Computed values

| formula | symmetry | case | functional | result |
|---|---|---|---|---|
| ordered Cd0.25Zn0.75S | No. 215 | - | r²SCAN, for one domain at 0 K | magnitude of the longitudinal piezoelectric coefficient d33 along c 0.0 pC/N |
| LaAsSe | Pnma | temperature: 600, bands: hse06, carriers: electrons, doping: 19 | phonons at Γ and the response to a field (r²SCAN+rVV10) | total (electronic + ionic) dielectric constant passed to AMSET 17.8; effective polar optical phonon energy 22 meV |
| GeSiTe3 | No. 5 | - | HSE06 | heat of formation -0.1 eV/atom |
| Ag2HgSnSe2S2 | No. 5 | - | r²SCAN | r2SCAN λep at a hole doping of 0.05 h⁺/atom 0.47; logarithmic average frequency of the Eliashberg function α²F(ω) from r2SCAN with 0.05 doped holes per atom 6.0 meV; r2SCAN-based critical temperature for superconductivity in anisotropic theory under p-type doping of 0.05 holes per atom 0.6 K; r2SCAN superconducting transition temperature at a doping of 0.05 holes per atom 0.5 K |
| KPd2Se3 | P-3m1 | - | r²SCAN+rVV10, without spin-orbit coupling, over all directions | conduction-band effective mass 0.51 m0 |
| BaAgO2 | P4/mmm | - | r²SCAN, for the best-conducting or the mean polarisation | interband onset energy (interband ε₂ = 1, best-conducting or average polarisation) 1.45 eV; lowest plasmon energy (best-conducting or mean polarization) 2.36 eV |
| Cd2SiO4 | Fd-3m | - | r²SCAN | shear modulus μ 59 GPa; Young's modulus of elasticity 160 GPa |
| LiMgAlF6 | No. 102 | temperature: 300 | Boltzmann equation in PET-MAD, on a structure that the potential relaxed and DFT didn't | average lattice thermal conductivity at 300 K from the Boltzmann transport equation with a machine-learned potential 7.06 W/m·K; κL along the highest-κL direction (BTE, MLIP, 300 K) 7.11 W/m·K; lowest directional lattice thermal conductivity at 300 K from the Boltzmann transport equation with a machine-learning interatomic potential 6.95 W/m·K; ratio of κL along the most conductive direction to that along the least conductive at 300 K (Boltzmann transport, ML interatomic potential) 1.02; mean phonon thermal conductivity κph at 300 K for isotopically pure material (Boltzmann transport, machine-learned force field) 7.08 W/m·K; average phonon linewidth-to-frequency ratio at 300 K from the Boltzmann transport equation with a machine-learned interatomic potential 2.20 % |